When the gas-phase protolysis Nb((CH3)3CN)(N(CH3)2)3 + HCOOH → Nb((CH3)3CN)(N(CH3)2)2(HCOO) + HN(CH3)2 is calculated with ωB97X-D3(BJ), the reacting Nb-N bond length in reactant 1 is 2.00 Å, the Mayer bond index for the Nb-N bond that reacts in the first reactant is 0.85, the Hirshfeld charge of Nb in the first reactant is 0.78 e, the H–O interatomic distance for the bond undergoing reaction in the second reactant is 0.97 Å and the MBO(H–O) for the reacting bond in the second reactant is 0.95.
We ran ωB97X-D3(BJ) on gaseous Nb(NtBu)H⁻ (quartet, anion of: (tert-butylimido)hydridoniobium) (remark: a ground state's spin is unsure) and found that its r(Nb-N) is 1.796 Å, its distance from the niobium centre to a ligand hydrogen atom is 1.947 Å and its H–Nb–N valence angle is 131 deg.
We ran ωB97X-D3(BJ) on gaseous Nb(NtBu)(OH)⁻ (quartet, anion of: (tert-butylimido)(hydroxo)niobium) (remark: a ground state's spin is unsure) and found that its r(Nb-N) is 1.820 Å, its r(Nb-O) is 2.008 Å and its N–Nb–O valence angle is 148 deg.
We ran B3LYP-D4/C-PCM on the intermediate in the aqueous cleavage of the Nb-N bond of NbO(OH)2-NHNbO(OH)2 (a cluster model of the oxidised surface of a nitride of Nb) by HF (3 further explicit waters, etchant at 1 mol/L, a path on which the metal first binds the new group; at this point: with the bond whole and a new group other than water on the metal) and found that its r(Nb–N_leaving) is 2.285 Å, its interatomic distance between Nb and F in the new bond is 1.974 Å and its angle between the newly formed bond and the leaving-group bond is 80 deg.
We ran ωB97X-D3(BJ) on the gas-phase silylation Nb(N(CH3)2)5 + SiH4 → Nb(N(CH3)2)4(SiH3) + HN(CH3)2 and found that its reacting Nb-N bond length in reactant 1 is 2.03 Å, its Mayer bond index for the Nb-N bond that reacts in the first reactant is 0.93, its Hirshfeld charge of Nb in the first reactant is 0.85 e, its H–Si interatomic distance for the bond undergoing reaction in the second reactant is 1.48 Å and its MBO(H–Si) for the reacting bond in the second reactant is 0.96.
We ran ωB97X-D3(BJ) on gaseous Nb(NtBu)Br3 (name: tribromo(tert-butylimido)niobium) and found that its r(Nb-N) is 1.705 Å, its distance from the niobium centre to a ligand bromine atom is 2.433 Å, its Br–Nb–Br angle is 113 deg and its Br–Nb–N valence angle is 105 deg.
When gaseous Nb(NtBu)H3⁺ (doublet, rearranged, cation of: (tert-butylimido)trihydridoniobium) is calculated with ωB97X-D3(BJ), the r(Nb-N) is 1.874 Å and the distance between the closest pair of niobium and hydrogen atoms is 1.743 Å.
We ran ωB97X-D3(BJ) on gaseous Nb(NMe2)2⁺ (triplet, cation of: bis(dimethylamido)niobium) and found that its distance from the niobium centre to a ligand nitrogen atom is 1.894 Å and its N–Nb–N angle is 119 deg.
When the transition state of the gas-phase silylation Nb((CH3)3CN)(N(CH3)2)3 + Si2H6 → Nb((CH3)3CN)(N(CH3)2)2(SiH3) + SiH3N(CH3)2 (singlet path) is calculated with ωB97X-D3(BJ), the breaking Nb–N bond length is 2.27 Å, the Nb-N Mayer bond order (breaking bond) is 0.32, the scissile Si–Si bond length is 2.54 Å, the MBO of the breaking Si–Si bond is 0.64, the length of the developing niobium–silicon bond is 2.86 Å and the Mayer bond order (MBO) of the Nb–Si bond being formed is 0.45.
We ran ωB97X-D3(BJ) on the product complex of the gas-phase silylation Nb(N(CH3)2)5 + SiH4 → Nb(N(CH3)2)4(SiH3) + HN(CH3)2 (singlet) and found that its interatomic distance R(Nb-N) for the bond cleaved during the reaction is 2.50 Å, its niobium-nitrogen bond order from Mayer analysis for the bond that the reaction breaks is 0.31, its interatomic distance R(H-Si) for the bond cleaved during the reaction is 4.13 Å, its hydrogen-silicon bond order from Mayer analysis for the bond that the reaction breaks is 0.00, its Nb-Si bond distance (bond that forms during the reaction) is 2.68 Å and its Nb-Si Mayer bond order (bond formed by the reaction) is 0.89.
We ran ωB97X-D3(BJ) on gaseous Nb(NEt2)⁻ (quartet, anion of: (diethylamido)niobium) and found that its r(Nb-N) is 2.004 Å.
We ran B3LYP-D4/C-PCM on the transition state in the aqueous cleavage of the Nb-N bond of NbO(OH)2-NHNbO(OH)2 (a cluster model of the oxidised surface of a nitride of Nb) by OH⁻ (3 further explicit waters, etchant at 1 mol/L, hydrolysis; at this point: Nb-N breaks) and found that its r(Nb–N_leaving) is 2.711 Å and its absolute value of the imaginary frequency is 222 cm-1.